Simulation summary

- In(TeO3)Br (space group P21/c): r2SCAN+rVV10 energy above hull 0.0 meV/atom, cohesive energy 3.89 eV/atom, density 5.95 g/cm³, formation energy with spin-orbit coupling -1.348 eV/atom